## B2GdHO5 in P21/c
r2SCAN results
shear modulus G: 18 GPa
Young's modulus: 46 GPa

## N4Ta2Zn in Fd-3m
r2SCAN results
formation energy from the elements: -0.99 eV/atom

## HfO3Tl2 in P21/m
HSE06 results
computed band gap: 2.04 eV

## Cu2GeHgSe3Te in Cm
HSE06 results
computed smallest direct band-gap energy Eg,dir: 0.48 eV
mass density: 6.41 g/cm³
energy above the convex hull of competing phases: 16 meV per atom